At the DFT-PBEsol level, CaGaAlSe2S2 in P21 (-1.6% biaxial strain in the (010) plane) (remark: without LO-TO splitting) shows a highest zone-center phonon of 442 cm⁻¹.

At the GFN1-xTB (tight binding) level, tetragonal Ti3HfC2N2 in I4/mmm, tetragonal (remark: without LO-TO splitting) shows a highest zone-center phonon of 715 cm⁻¹.

At the DFT-PBEsol level, Al3AsSb2 in I-4m2 (remark: without LO-TO splitting) shows a highest zone-center phonon of 350 cm⁻¹.

At the PET-OMat-S (machine-learned potential) level, tetragonal Mg2SrP2 in I4/mmm, tetragonal (remark: without LO-TO splitting) shows a highest zone-center phonon of 346 cm⁻¹.

At the DFT-PBEsol level, monoclinic In2AlMgSr2 in Cm, monoclinic (uniaxial strain ε = +1.5% along [010]) (remark: without LO-TO splitting) shows a highest zone-center phonon of 232 cm⁻¹.

At the PET-OMat-S (machine-learned potential) level, trigonal AgCo2Ru in P3m1, trigonal (pressure: 6 GPa) (remark: without LO-TO splitting) shows a highest zone-center phonon of 296 cm⁻¹.

According to DFT (LDA), tetragonal In3SbSe2 in I4/mmm, tetragonal (remark: without LO-TO splitting) has a highest zone-center phonon of 159 cm⁻¹.

According to DFT-r2SCAN, orthorhombic Al2B3N4As in Imm2, orthorhombic (remark: without LO-TO splitting) has a highest zone-center phonon of 1006 cm⁻¹.